DFT results

nitrogen on the oxygen site near the Al2O3/Al0.25Ga0.75N(0001) interface, 1.1 Å into the amorphous Al2O3 from interface 2, the N face, (000-1), of Al0.25Ga0.75N against Al2O3, at a site bonded to 3 Al
functional: HSE06
remark: one site in one model; this method missed its lab check
isotropic N-14 hyperfine coupling of the atom with the most spin (charge state 0): 26.6 MHz